| crystal | space group | case | functional | remark | result |
|---|---|---|---|---|---|
| WN (tungsten mononitride) | No. 221 | Ge_i diffusion | RPBE on r2SCAN geometries | not checked against measurements | migration barrier in all three dimensions 4.61 eV; dissolution energy of Ge at the rate-limiting saddle point (reference: bulk germanium) 7.46 eV |
| MoCl4 adsorbed on the Si-terminated Mo3Si(110) surface precovered with 8.9 Si atoms/nm² | - | supercell area of 1.35 nm² | rev-vdW-DF2 | - | shortest Mo–Si bond length between adsorbate and surface 2.54 Å; shortest molybdenum-molybdenum bond from adsorbate to surface 2.90 Å; shortest Cl–Si bond length between adsorbate and surface 2.17 Å; largest Mo-Cl bond length inside the adsorbate 2.64 Å |
| the reaction cyclo[C(CH2CH3)(SiI3)CHCHCHCH]* → (EtCp)* + SiI3* on Ni/Si-terminated NiSi(010) (axes b < a < c) | - | - | optB88-vdW//rev-vdW-DF2 | not checked against measurements; an adsorbate has partly split | ΔrE for separately adsorbed species -1.59 eV |
| gas-phase ligand exchange between MoCl4 and Al(C2H5)3 to form Mo(C2H5)Cl3 and Al(C2H5)2Cl | - | - | r2SCAN-D4//ωB97X-D3(BJ) | not checked against measurements | 298 K reaction enthalpy -77.8 kJ mol⁻¹ |
| (110)-oriented NiF2 surface | - | reaction Ni* + NH3(g) → Ni(NH3)* at a top Ni atom (originally bonded to 5 F), 1.20 nm² supercell | HSE06-D3(BJ)//r2SCAN+rVV10 | not checked against measurements | ligand uptake energy (negative = exothermic) -1.70 eV |
| amorphous In-Ga-Zn oxide (In:Ga:Zn = 3:1:2) | - | O atom (bonded to 2 In, 1 Ga and 1 Zn; 3.82 Å from the defect) at interstitial H (charge -1; as a hydroxyl; nearest metals Zn at 2.6 Å, In at 2.8 Å, Ga at 2.8 Å, In at 2.8 Å and Zn at 2.9 Å) | HSE06 on r2SCAN geometries | such values missed their lab check; a learned potential made the glass; it may ionize in a larger cell; metals trap two of the electrons, and in HSE06 such forms are almost never as stable as charge +1 | oxygen-17 quadrupolar coupling C_Q 4.56 MHz |
| 4H-silicon carbide | - | H_i-Cl_C associate, cubic-like C lattice site (k), N↑ − N↓ = 1 at charge +1 and 0 at charge 0 (moments in μB), local-minimum but not lowest-energy structure at charge 0 | r2SCAN | depends on the cell's size; from an extrapolated curve; such barriers missed their lab check, and real ones can be far lower | classical hole capture barrier at charge 0 from the configuration coordinate diagram 1.65 eV |
| loss of one Br atom from adsorbed MoO2Br2 to the Mo(321) surface, leaving MoO2Br* and Br*, at a bromine precoverage of 6.3 atoms per nm² | - | supercell area of 1.11 nm² | rev-vdW-DF2 | this method missed its lab check on clean surfaces' barriers; the layer rearranges into a higher form than its reference, and a lower one may exist; the saddle has no imaginary mode on a rigid slab | activation energy from the adsorbed reactant 0.39 eV |
| amorphous In-Ga-Zn oxide (In:Ga:Zn = 1:1:2) | - | Ga atom (neighbours O at 1.83, 1.85, 1.88 and 1.91 Å; nearest metal Zn at 3.17 Å; 4.55 Å from the defect) at an O vacancy holding one H (charge 0; as H on metal; the missing O was bonded to 2 Ga and 1 Zn; nearest metals Ga at 1.5 Å, Zn at 2.0 Å, In at 3.0 Å, Zn at 3.2 Å and Zn at 3.3 Å) | r2SCAN | a learned potential made the glass; this form is never the stable one in HSE06 | Ns↑ − Ns↓ in the atom's PAW sphere 0.006 electrons; p-projected spin density integrated over the atomic PAW sphere 0.005 electrons; nd↑ − nd↓ in the atom's PAW sphere 0.001 electrons |
| originally bare VN(100) in which 1.5 N per nm² were replaced by 3 Cl apiece | - | 0.67 nm² supercell | r2SCAN+rVV10 | its electronic state is in doubt | number of broken back bonds per cell 0 |
| C (carbon) | No. 227 | H_i-S_C associate, net magnetization 1 μB (q = 0), 0 μB (q = -1) | HSE06 | - | (0/−) level relative to the valence band maximum 5.24 eV; (0/−) level's depth below the conduction band minimum 0.05 eV |
| monoclinic zirconium dioxide | No. 14 | Ti_Zr-Si_Zr associate, charge +1, spin 1/2, about C1 symmetry, nucleus: Zr with 7 O at 2.04 to 2.28 Å, 2.18 Å from the atom with the most spin | r2SCAN on HSE06 geometries | a lower, rearranged state exists | CQ(⁹¹Zr) -30.7 MHz; N↑ − N↓ in the atom's Voronoi cell -0.003 electrons |
| the gas-phase ligand exchange BCl(CH3)2 + Al(CH3)3 → B(CH3)3 + Al(CH3)2Cl | - | - | PW6B95-D3(BJ)//ωB97X-D3(BJ) | not checked against measurements | activation enthalpy at 298 K relative to the separated reactants on the singlet surface -24.3 kJ mol⁻¹ |
| the first intermediate in the aqueous cleavage of the Ge-Ge bond of Ge(GeH3)(OH)2-GeH3 (a cluster model of germanium) by HF | - | 4 further explicit waters, etchant at 1 mol/L, associative path; at this point: adduct | B3LYP-D4/C-PCM | - | length of the Ge–Ge bond to the leaving group 2.441 Å; new-bond length d(Ge–F) 2.102 Å; ∠(new bond, bond to LG) 85 ° |
| RuCl2(CO)3 adsorbed on Ru(0001) with an B precoverage of 23.6 nm⁻² | - | supercell area of 1.02 nm² | RPBE//rev-vdW-DF2 | the same calculation in rev-vdW-DF2 missed its lab check on clean surfaces; the surface itself rearranges; an adsorbed state may be short-lived; it may split as it lands; the layer has a lower arrangement that the search missed; the search may have missed a lower arrangement of the layer | weakening of adsorption relative to the clean surface (positive if weaker) 1.51 eV |
| the aqueous reaction H3PO4 + AlCl2(NH2)(H2O) → NH3 + P(O)(OH)2(OAlCl2(H2O)) | - | undissociated molecules at 1 mol/L in pure water, no explicit solvent | DLPNO-CCSD(T)/CBS//B3LYP-D4 plus ωB97M-V/SMD solvation | checked against only a few measurements | G(products) − G(reactants) at 25 °C 1.7 kJ mol⁻¹ |
| gas-phase proton-transfer reaction SiH(CH3)3 + PH3 → CH3SiH(CH3)PH2 + CH4 | - | - | r2SCAN-D4//ωB97X-D3(BJ) | the same calculation in ωB97M-V missed its lab check on activation energies | activation enthalpy at 298 K relative to the separated reactants on the singlet surface 253.7 kJ mol⁻¹ |
| magnesium aluminum oxide spinel | No. 227 | Sr_Mg center | r2SCAN | - | number of unpaired electrons per defect of charge +1 1; number of unpaired electrons per defect of charge 0 0.0 |
| amorphous Ga-Zn oxide (Ga:Zn = 1:2) | - | O atom (bonded to 3 Ga; 2.77 Å from the defect) at an O vacancy holding one H (charge +1; as H on metal; the missing O was bonded to 1 Ga and 3 Zn; nearest metals Ga at 1.8 Å, Zn at 2.3 Å, Zn at 2.4 Å, Zn at 2.5 Å and Zn at 3.6 Å) | r2SCAN | such values missed their lab check; a learned potential made the glass | oxygen-17 quadrupolar coupling C_Q 5.83 MHz; quadrupolar asymmetry parameter ηQ 0.07 |
| Si (silicon) | - | O_i-N_i associate, net magnetization 1 μB (q = 0), 0 μB (q = -1) | r2SCAN | one charge is never the lowest (negative U); such energies were too low in their lab check | Franck-Condon photoionization energy for electron release from charge -1 0.19 eV; vertical emission energy for radiative capture of a hole by the defect in charge state -1 0.58 eV |
| 4-layer GaSe with AbbA BccB CaaC AccA stacking | - | bottom-up stacking notation, uppercase anions | optB86b-vdW | not checked against measurements | in-plane lattice constant held at the single-layer value 3.773 Å; electrostatic potential jump from the vacuum below to the vacuum above -47.2 mV; perpendicular 2D polarization P⊥ (positive from bottom to top) -0.418 pC/m |
| second transition state in the aqueous cleavage of the Ge-N bond of GeF3-NH2 (a cluster model of the oxidised surface of a nitride of Ge) by HF2⁻ | - | 3 further explicit waters, etchant at 1 mol/L, associative path; at this point: 2 H transfers | ωB97M-V/SMD//B3LYP-D4 | - | Wiberg bond index of the Ge–N bond to the leaving group 0.82; IAO charge on the central Ge atom 1.83 e; IAO partial charge of the leaving nitrogen atom -0.96 e |
| gas-phase silylation NbCp(CO)4 + SiH4 → Nb(SiH3)(CO)4 + CpH | - | - | PBE0-D3(BJ) on a saddle from the learned potential OrbMol-v2 | not checked against measurements; DFT didn't confirm this saddle | singlet TS electronic energy with respect to the isolated reactants 291.8 kJ mol⁻¹ |
| (001)-oriented SnF4 surface | - | reaction SnH2* + F* + SiH4(g) → SnH3* + SiH3F(g) at a top Sn atom (originally bonded to 6 F), 1.65 nm² supercell | RPBE//r2SCAN+rVV10 | not checked against measurements; a state may be metastable | ligand uptake energy (negative = exothermic) -0.25 eV |
| pristine Si0.5Ge0.5(100) with buckled dimers in a p(2×2) arrangement | - | F atom (bonded to Ge of the surface) of reacted SF6 (split into F3S (on Ge), F (on Ge) and 2 × F (on Si)), adsorbate coverage of 0.82 per nm² | r2SCAN on r2SCAN+rVV10 geometries | one random arrangement of the alloy; other products may be lower | initial-state Bader charge of F (no core hole) -0.70 e; QTAIM charge of F in the presence of the core hole, including the hole's charge 0.01 e; Bader electron gain ΔN of the adsorbate in response to core ionization (overestimates the transferred charge) 0.25 |
| TS(Mo(CH2CHCHCH2)2 + Si2H6 → Mo(CH2CHCHCH2)2(SiH3)2, gas-phase oxidative addition) | - | reaction in the triplet state | ωB97X-D3(BJ) | - | modulus of the imaginary frequency ω‡ 740 1/cm; Mo···H separation in the additional bonding contact between the reactants 2.35 Å; Mayer bond order for the additional inter-reactant Mo-H bond 0.14; sum of Hirshfeld charges on the atoms of the first reactant 0.15 e; spin density summed over the first reactant's atoms 1.51 |
| cubic yttria | - | N_O-Ca_Y associate, charge -1, spin 1/2, on the Y site with 6 O at a mean 2.28 Å, about C1 symmetry, nucleus: Y with 5 O at 2.25 to 2.37 Å and 1 N at 2.30 Å, 2.3 Å from the atom with the most spin | HSE06 | the isotropic part lacks core polarization | ⁸⁹Y isotropic hyperfine coupling constant 7.79 MHz; ⁸⁹Y dipolar hyperfine coupling constant T (A∥ = A_iso + 2T) -0.43 MHz |
| amorphous Ta2O5 with 4.7 OH groups/nm² | - | surface O atom (bonded to 2 Ta, and to Hf of the adsorbate; 1.7 Å below the adsorbate-free surface's top heavy atom) beside the adsorbed product of the step O-Hf(NEtMe)3* + H2O → O-Hf(NEtMe)2(OH)* + HNEtMe (earlier: Hf(NEtMe)4 binds at O-H and loses NEtMe as HNEtMe), adsorbate coverage of 0.79 per nm² | r2SCAN on r2SCAN+rVV10 geometries | one small patch, and a learned potential made the glass; the surface is metastable, as it has a lower form; the product may have lower forms | initial-state Bader charge of O (no core hole) -1.28 e; QTAIM charge of O in the presence of the core hole, including the hole's charge -0.79 e |
| bare, unpassivated (-111) surface of the monoclinic polymorph of HfO2 | - | Ti atom (in C9H21O3Ti; bonded to 3 O, and to 2 O of the surface) of the adsorbed product of the step Ti(OiPr)4 → Ti(OiPr)3* + OiPr*, adsorbate coverage of 0.76 per nm² | r2SCAN on r2SCAN+rVV10 geometries | the product may have lower forms | initial-state Bader charge of Ti (no core hole) 2.25 e |
| CH2CH2OH adsorbed on the (111) face of rhodium already covered with 1.9 cyclopentadienyl ligands per square nanometer | - | supercell area of 1.57 nm² | RPBE//rev-vdW-DF2 | the same calculation in rev-vdW-DF2 missed its lab check on clean surfaces; the clean surface's cell may differ in width | weakening of adsorption relative to the clean surface (positive if weaker) 0.30 eV |
| ordered Ga0.5Al0.5Sb | No. 115 | Zr_Ga center, chemically ordered alloy | HSE06 | - | r_min(Zr–Sb), charge state q = +1 2.78 Å; Δr(Zr) from the lattice site, q = +1 0.06 Å |
| an O vacancy in amorphous In-Ga-Zn oxide (In:Ga:Zn = 2:1:1) | - | 32 sampled sites that can trap electrons, Fermi level at the conduction band minimum | HSE06 (relaxed in HSE06) | a learned potential made the glass; not checked against measurements | percentage of sites whose stable charge state is +2 72 %; percentage of sites whose stable charge state is 0 28 % |